| Compound | Space group | Theory | Reflectivity (450 nm) [%] | Reflectivity (550 nm) [%] | Reflectivity (633 nm) [%] | Reflectivity (650 nm) [%] |
|---|---|---|---|---|---|---|
| monoclinic AgCaGe$_{2}$ | P2$_{1}$/m, No. 11 | r2SCAN | 47 | 44 | 39 | 39 |
| hexagonal Pd$_{3}$Ni$_{3}$Ge$_{2}$Si | P$\bar{6}$2m, No. 189 | r2SCAN | 51 | 52 | 54 | 54 |
| tetragonal Pt$_{4}$PdRh$_{4}$ | I4/mmm, No. 139 | r2SCAN | 72 | 77 | 78 | 78 |
| tetragonal GaCuY$_{2}$ | P4/mmm, No. 123 | r2SCAN | 47 | 48 | 49 | 50 |
| rhombohedral Pd$_{6}$La$_{2}$SiB | R$\bar{3}$m, No. 166 | r2SCAN | 43 | 50 | 47 | 47 |
| cubic In$_{2}$Ba$_{6}$O | Fm$\bar{3}$m, No. 225 | r2SCAN | 28 | 43 | 46 | 46 |
| HoH3 | P-3c1 | r2SCAN | 29 | 26 | 25 | 24 |
| tetragonal SnScLa$_{2}$O | P4/mmm, No. 123 | r2SCAN | 44 | 48 | 45 | 45 |